Calculated properties

silver scandium oxide (AgScO2) in P4/mmm was studied in MACE-MPA-0 (machine-learned potential) (remark: doubtful: it includes the strain energy of another functional's geometry), where its formation enthalpy equals -1.74 eV atom⁻¹.

Within r²SCAN, GeNi2O4 in I-42m (remark: doubtful: it includes the strain energy of another functional's geometry) is found to have a formation enthalpy of -1.19 eV atom⁻¹.

Within vdW-DF, indium gallium arsenide (InGa5As6) in P3m1 is found to have a formation enthalpy of -0.32 eV atom⁻¹.

Within LDA, TiBiSc2O6 in R32 (remark: doubtful: it includes the strain energy of another functional's geometry) is found to have a formation enthalpy of -2.90 eV atom⁻¹.

Within WC, strontium magnesium fluoride (SrMgF4) in P4/mmm is found to have a formation enthalpy of -3.56 eV atom⁻¹.

Within AM05, VPO3 in R3m (remark: not the ground state) is found to have a formation enthalpy of -1.73 eV atom⁻¹.

Within LDA, TaMoS2Te2 in P-6m2 is found to have a formation enthalpy of -0.62 eV atom⁻¹.

copper gold bromide (CuAuBr2) in R-3m was studied in SCAN (remark: doubtful: it includes the strain energy of another functional's geometry), where its formation enthalpy equals -0.03 eV atom⁻¹.

Ir4SiGe3 in Pm was studied in WC (remark: doubtful: it includes the strain energy of another functional's geometry), where its formation enthalpy equals -0.42 eV atom⁻¹.

zirconium tungsten nitride (ZrW2N3) in I4/mmm was studied in PBEsol, where its formation enthalpy equals -0.59 eV atom⁻¹.

intermetallic TaW2Co8Ni in Pmm2 was studied in PBEsol (remark: doubtful: it includes the strain energy of another functional's geometry), where its formation enthalpy equals -0.15 eV atom⁻¹.

CoNiGeSi in Pm was studied in r²SCAN, where its formation enthalpy equals -0.31 eV atom⁻¹.

Sr2HfTiO6 in Amm2 was studied in r²SCAN, where its formation enthalpy equals -3.52 eV atom⁻¹.

A sheet of InSb3Se6 was studied in PET-OMAD-S (machine-learned potential), where its formation enthalpy equals -0.30 eV atom⁻¹.

PdAu6AgIn2 in P3m1 was studied in r²SCAN (remark: doubtful: it includes the strain energy of another functional's geometry), where its formation enthalpy equals -0.10 eV atom⁻¹.

Within PET-MAD-S 1.6 (machine-learned potential), Ga3Al3N5P in P3m1 is found to have a formation enthalpy of -0.95 eV atom⁻¹.